DFT results

At the HSE06+MBD-FI level, AuPS4 (space group P-1) (scheme: MBD-FI, parts: chains) shows a HSE06+MBD-FI chain binding energy of 68 meV/Å.